Cs$_2$AlF$_6$ (space group #164), external pressure of 15 GPa by DFT-r2SCAN → density of states within about 0.2 eV of the Fermi level 1.079 states/eV per atom, shear modulus (Hill average) 24.95 GPa, Young's modulus (Hill average) 69.17 GPa, elastic constant C11 128.3 GPa, elastic constant C12 79.38 GPa, elastic constant C13 93.83 GPa
RbLiCoSe2 (space group I-4m2), on the lattice of RbLiCdSe2 by PBEsol+SOC → density of states within about 0.2 eV of the Fermi level 0.546 states/eV per atom, largest spin moment on one atom 2.237 μB, largest orbital moment on one atom, in size 0.165 μB
Ge2SeTe, sheet by DFT-PBEsol → hole mass (harmonic mean over directions) 0.127 m_e
BaCaTi2O6 (space group P4/mmm) by evGW0@r2SCAN → calculated smallest direct gap 3.690 eV
ordered Sr$_2$Zn$_{0.5}$Cd$_{0.5}$Si$_2$OS$_6$ (space group #81), uniaxial strain ε = +1% along [100] by MACE-MPA-0 (machine-learned potential) → energy relative to the unstrained cell 0.409 meV/atom, uniaxial stress, positive in tension 0.558 GPa
Pd$_3$Ag (space group #65) by EAM (force field) → bulk modulus 172 GPa
Hf4TaN4 (space group I4/m) by DFT-PBEsol (remark: without LO-TO splitting) → top optical phonon 587 cm⁻¹
RuCo$_4$Ni$_3$ (space group #25) by DFT-PBEsol → net moment 0.89 μB per atom